α-cristobalite SiO₂(101) surface with 4.9 single silanol groups per nm², Ni atom (in C5H7NiO2; bonded to 2 O, and to 2 O of the surface) of the adsorbed product of the step O-H* + Ni(acac)2 → O-Ni(acac)* + Hacac, adsorbate coverage of 0.61 per nm² / r²SCAN+rVV10 (remark: the product may have lower forms) / smallest bond length d(Ni–O) 1.91 Å / Ni-O bond length (max) 1.93 Å / minimum adsorbate–substrate bond length d(Ni–O) 1.83 Å / d_max(Ni–O_surf) 2.09 Å / height relative to the topmost heavy atom of the surface before adsorption 0.9 Å